DFT results

Cu2GaBSe4 (space group I-4) | PBE+D3(BJ) | bulk modulus: 79 GPa
BeZnSTe (space group R3m), (11-20)-oriented surface, film 3.9 angstroms in thickness | PBE | ionization energy: 5.97 eV
CsReN2F2 (space group C2/c), (001)-oriented surface, film 9.2 angstroms in thickness | PBE | ionization energy: 5.23 eV
WMoC (space group Pna21), (010)-oriented surface, film 12.2 angstroms in thickness | PBEsol | work function: 4.30 eV
RhCoAl2 (space group P4/mmm), Mn-for-Rh substitution (Mn_Rh), 1/8 substitution | MACE-MPA-0 (machine-learned potential) | substitution energy: 1.72 eV
BaSrOI2 (space group Ima2) | PBE+D3 | electron effective mass: 0.33 electron masses
molybdenum (Mo), (111)-oriented surface, film 7.3 angstroms in thickness | PBE | work function: 4.08 eV; vs experimental value: work function = 4.55 eV (bcc, single crystal, (111) face)
ZrHfN2 (space group P4/mmm), (110) surface, 6.8 Å film | PBEsol | mean distance to the nearest neighbour: 2.201 Å | distance between the film's outermost nuclei: 4.751 Å | shortest distance between two atoms: 2.122 Å